Crystal	Space group	Theory	Result
URb$_2$BrCl$_6$	No. 1	DFT-HSE06	max abs(m) in U atomic spheres 1.06 μ_B
tantalum orthoborate (TaBO$_4$)	No. 141	DFT-HSE06	theoretical E$_{gap}$ 5.25 eV
HfCo2SiB	I4mm	DFT-r2SCAN	formation energy -0.63 eV atom⁻¹
BaMn$_2$O$_8$	No. 70	DFT-r2SCAN	stiffness coefficient c$_{11}$ 261 GPa; stiffness coefficient c$_{12}$ 40.6 GPa; stiffness coefficient c$_{13}$ 39.6 GPa; stiffness coefficient c$_{22}$ 132 GPa; stiffness coefficient c$_{23}$ 21.7 GPa; stiffness coefficient c$_{33}$ 41.7 GPa